formula; symmetry; theory; remark; energy of mixing from In3GaSe2S2 and Al3GaSe2S2 in the Cm structure [meV/atom]
Al2InGaSe2S2; Cm; r2SCAN+D3(BJ); doubtful: the cell and its end members may not have kept one structure; -7.173